1. SrLaPSe (R3m): MACE-MPA-0+D3(BJ) (machine-learned potential) bulk modulus 56 GPa
2. ZrPd8 (I4/mmm): SevenNet-l3i5 (machine-learned potential) lowest optical phonon at the zone centre (negative if imaginary) 104.0 cm⁻¹
3. Nb3VMoC5 (Cm): MS0 (remark: doubtful: it includes the strain energy of another functional's geometry) formation energy -0.29 eV/atom
4. Ta4RhNi (I422): DFT-LDA density of states within about 0.2 eV of the Fermi level 0.825 states/eV per atom
5. Na3Mn2BiO6 (C2), +2.25% biaxial strain in the (001) plane: DFT (PBEsol) mean electron effective mass 1.43 m_e
6. Ir4ZnGa3 (R-3m): optB86b-vdW calculated band gap 0.00 eV
7. tetragonal yttrium disilicide, +3.6% equibiaxial strain in (001), other strain components zero: r2SCAN meta-GGA mean distance to the nearest neighbour 2.648 Å, shortest distance from Si to its first shell of neighbours 2.394 Å, longest distance from Si to its first shell of neighbours 2.418 Å
8. LiAs3O8 (C2/m), +1.5% (001) biaxial strain: DD-r2SCANH calculated band gap 4.14 eV